| Formula | Symmetry | Functional | Result |
|---|---|---|---|
| Y3Ta2N6 | I4/mmm | DFT-r2SCAN | elastic stiffness constant C11 316 GPa; elastic stiffness constant C12 168 GPa; elastic stiffness constant C13 103 GPa; elastic stiffness constant C33 326 GPa; elastic stiffness constant C44 68.5 GPa; elastic stiffness constant C66 139 GPa |
| ZrW6Mo5 | Immm, #71 | DFT-r2SCAN | orbital-resolved DOS at E_F for Zr 4d (eV⁻¹ per Zr atom) 0.29; orbital-resolved DOS at E_F for W 5d (eV⁻¹ per W atom) 0.36; orbital-resolved DOS at E_F for Mo 4d (eV⁻¹ per Mo atom) 0.37 |
| fcc Ce | - | DFT-r2SCAN | real part of the relative permittivity at 633 nm -15; dielectric loss factor ε″ at 633 nm wavelength 45 |
| Ta2Sb2S7 | Imm2, #44 | DFT-HSE06 | calculated minimum direct energy gap 0.99 eV; calculated E_gap with SO coupling 0.63 eV; calculated minimum vertical band gap in the presence of SOC 0.93 eV |